When TiTaVMoSi8 (space group Pmm2, No. 25) is calculated with WC (remark: doubtful: it includes the strain energy of another functional's geometry), the energy of mixing ΔE_mix (reference states: TiTa2MoSi8 and TiV2MoSi8, both in space group Pmm2) is 2.100 meV per atom.